DFT results

Ti₂NiAs₂ (space group P6₃/mmc) | r2SCAN | electric field gradient V_zz at Ti: -0.88 ×10²¹ V/m² | quadrupole asymmetry parameter for titanium: 0.00 | Ti NQCC (absolute value): 5.23 MHz | highest Ti NQR frequency: 1.12 MHz | electric field gradient V_zz at Ni: -2.23 ×10²¹ V/m² | quadrupole asymmetry parameter for nickel: 0.00
SrLa₂PtO₆ (space group P2₁/c) | r2SCAN shifted to the HSE06 gap | long-wavelength refractive index: 2.13 | electronic contribution to the dielectric constant: 4.52 | real refractive index (589 nm): 2.18 | long-wavelength birefringence: 0.049 | optical birefringence at 589 nm: 0.052 | V_d: 30
Sc₂Se₃ (space group R3̄) | r2SCAN shifted to the HSE06 gap | theoretical E_onset − E_g: 0.36 eV | lowest photon energy with direct absorption coefficient α_dir ≥ 10 μm⁻¹: 2.55 eV | direct contribution to the absorption coefficient at 589 nm: 0.28 per μm | maximum theoretical PV efficiency for a 0.5-micrometer-thick absorber (direct absorption only): 15.8 %
SrPd₉Ge₂ (space group I4₁/amd) | r2SCAN | perceptual lightness L*: 81 | a* value: 2 | b*: 1 | CIE 1976 a,b chroma: 2
SrPb₂Br₆ (space group C2/m) | r2SCAN + SOC | E_g (r2SCAN+SOC): 2.87 eV
RaCo₂F₆ (space group P3̄1m) | r2SCAN+U | average on-site plus induced spin moment μ_s per Co: 3 Bohr magnetons
RbHg₂ (space group Imma) | r2SCAN | reflectance (λ = 450 nm): 34 % | reflectance (λ = 550 nm): 19 % | reflectance (λ = 633 nm): 19 % | reflectance (λ = 650 nm): 21 %
Sc₂VFe₃ (space group P6₃/mmc) | r2SCAN | bandwidth of hyperbolic dispersion: 0.00 eV | ⟨ε_2^inter⟩ (800–2500 nm): 39